First-principles data

Formula	Method	Remark	Result	measured
TiZn$_{3}$/SiGe (110) stack	r2SCAN with HSE06 band edges	this method failed its lab check	electron barrier 0.56 eV; hole barrier 0.47 eV	-
Al(111) on ZrO2(100) (polar orthorhombic hafnia structure)	r2SCAN+rVV10 with HSE06 band edges	-	electron barrier 1.06 eV	Al on ZrO2: Schottky barrier for electrons 1.6 eV (film, internal photoemission)